First-principles data

| formula | space group | system | theory | remark | result | experimental value |
|---|---|---|---|---|---|---|
| Ag2AsBiK4 | Amm2 | (001) plane strained biaxially by +3%, remaining dimensions unchanged | TPSS | - | calculated direct gap Eg,dir 1.161 eV | - |
| ordered Ge0.25Si0.75O2 | P3m1 | - | GGA-PBE | - | unit cell dimension a 5.362 Å; c-axis lattice parameter 8.783 Å; crystallographic density Dx 2.163 g/cm^3; average nearest-neighbour interatomic distance 1.623 Å | - |
| CoRh | Imma | - | GGA-PBE | doubtful: it includes the strain energy of another functional's geometry | E − E(R-3m ordering) 0.186 meV atom⁻¹ | - |
| 3C-SiC | F-43m | - | r²SCAN | - | hole effective mass mh* harmonically averaged over directions 0.477 m₀; VRH shear modulus G 204.5 GPa; Hill Young's modulus EH 471.9 GPa; C11 414.3 GPa; C12 133.5 GPa | hole mass 0.45 m_e (3C), shear modulus 186 GPa (β), Young's modulus 410 GPa (β, whisker), C11 390 GPa (cubic), C12 142 GPa (cubic) |
| Ge5HfN8 | I-4 | - | PET-MAD-S 1.6 (machine-learned potential) | - | heat of formation -0.35 eV/atom | - |
| Ba3HfO9Ti2 | P4/mmm | - | GGA-PBEsol | - | calculated direct gap Eg,dir 1.907 eV | - |
| HNaS | P21/m | +5.4% [001]/[010] shear strain | PET-MAD-S 1.6+D3(BJ) (machine-learned potential) | - | lowest q = 0 optical phonon frequency ν_opt (minus sign if imaginary) 86.25 cm⁻¹ | - |
| Au | Im-3m | - | vdW-DF-cx | - | compression modulus 162 GPa | Au (Fm-3m): bulk modulus 172 GPa |